Computed values

Formula	Space group	Case	Theory	Result
IrCoSi2	P21	(001) face, slab thickness = 13.7 Å	DFT (PBEsol)	⟨dNN⟩ 2.345 Å; extent of the slab's atomic coordinates along the surface normal 12.06 Å; minimum interatomic distance 2.284 Å
CoPtNiAl3	Amm2	(010) face, slab thickness = 4.1 Å	DFT (PBEsol)	⟨dNN⟩ 2.491 Å; extent of the slab's atomic coordinates along the surface normal 2.285 Å; minimum interatomic distance 2.440 Å
Bi4SSeTe4	C2/m	sheet, 2-layer	PBE+D3(BJ)	⟨dNN⟩ 3.029 Å; vertical distance between the top and bottom atoms 17.15 Å; mean layer spacing 9.920 Å
sodium ferrite	R-3m	(11-20) face, slab thickness = 8.6 Å	DFT-LDA	⟨dNN⟩ 1.954 Å; extent of the slab's atomic coordinates along the surface normal 7.691 Å; minimum interatomic distance 1.819 Å
Al4PAsSb2	R3m	(11-20) face, slab thickness = 10.5 Å	DFT (PBE)	⟨dNN⟩ 2.504 Å; extent of the slab's atomic coordinates along the surface normal 9.439 Å; minimum interatomic distance 2.322 Å
tetragonal BaNi2As2	I4/mmm	(101) face, slab thickness = 11.6 Å	DFT (PBEsol)	⟨dNN⟩ 2.484 Å; extent of the slab's atomic coordinates along the surface normal 10.59 Å; minimum interatomic distance 2.250 Å
Hf2Zr2Se3S5	-	sheet	DFT (PBE)	⟨dNN⟩ 2.588 Å; vertical distance between the top and bottom atoms 3.258 Å; unit-cell parameter a 7.420 Å; cell parameter along the b axis 12.84 Å; mean separation ⟨d⟩ between selenium and its 3 closest neighbors 2.694 Å; mean separation ⟨d⟩ between sulfur and its 3 closest neighbors 2.566 Å
ordered TiSe0.5S0.5	Imm2	(100) face, slab thickness = 6.6 Å	DFT (PBEsol)	⟨dNN⟩ 2.442 Å; extent of the slab's atomic coordinates along the surface normal 5.703 Å; minimum interatomic distance 2.388 Å
Na4IrO4	I4/m	(001) face, slab thickness = 7.1 Å	DFT (PBE)	⟨dNN⟩ 2.097 Å; extent of the slab's atomic coordinates along the surface normal 4.784 Å; minimum interatomic distance 1.942 Å
RuNiSi4	P4/mmm	(101) surface, 6.4 Å film	DFT (PBEsol)	⟨dNN⟩ 2.309 Å; extent of the slab's atomic coordinates along the surface normal 4.477 Å; minimum interatomic distance 2.253 Å
orthorhombic germanium monosulfide	Pnma	sheet, 2-layer	rev-vdW-DF2	⟨dNN⟩ 2.436 Å; vertical distance between the top and bottom atoms 7.879 Å; mean layer spacing 5.252 Å
calcium magnesium silicide	Pnma	(001) face, slab thickness = 12.4 Å	DFT (PBEsol)	⟨dNN⟩ 2.773 Å; extent of the slab's atomic coordinates along the surface normal 11.10 Å; minimum interatomic distance 2.652 Å